Simulation summary

Task: estimate the BLYP result for InN₂Sc in P3m1, #156 (remark: doubtful: it includes the strain energy of another functional's geometry).
Answer: formation energy -1.00 eV per atom

Q: What does rVV10 give for MoReSSe₃ in P3m1, #156?
A: The formation energy is -0.39 eV per atom.